rutile SnO2(001) (No. 136), 6.5 Å film
functional: r²SCAN+rVV10
IP: 7.25 eV
observed: SnO2 (P42/mnm): ionisation energy 8.6 eV

trigonal ZrSSe (No. 156), ultrathin sheet, 2 layers
functional: SCAN
remark: doubtful
IP: 6.03 eV